{"formula": "BaLi3", "sg": "Pmmm", "xc": "PBEsol", "phonon-limited resistivity at 300 K [μΩ cm]": 47.3}